Calculated properties

compound & system & theory & remark & result \\
\hline
dehydrated amorphous SiO₂ surface exposing strained silicon atoms and bearing 1.4 free OH groups per square nanometer & surface O atom (bonded to Si, and to Hf of the adsorbate; 0.2 Å below the adsorbate-free surface's top heavy atom) beside the adsorbed product of the step O-H* + HfCl4 → O-HfCl3* + HCl, coverage 0.69 per nm² & r2SCAN on r2SCAN+rVV10 geometries & one small patch, and a learned potential made the glass; the surface is metastable, as it has a lower form; the product may have lower forms & ground-state Bader charge of O -1.41 e; q_Bader(O) with the core hole (hole charge included) -0.81 e \\
baddeleyite-type hafnium oxide & native oxygen interstitial, charge +2 & r2SCAN & - & Bader charge of one O atom 2.8 Å from the defect center -1.34 e; mean Bader charge on 2 O atoms at 3.0 Å from the defect centre -1.35 e; mean Bader charge on 2 Hf atoms at 3.0 Å from the defect centre 2.65 e; Bader charge of one Hf atom 3.1 Å from the defect center 2.63 e; mean Bader charge on 2 O atoms at 3.2 Å from the defect centre -1.33 e; Bader charge of one O atom 3.9 Å from the defect center -1.33 e \\